At the rSCAN level, AlInO3 (R3m) shows a heat of formation of -2.34 eV per atom.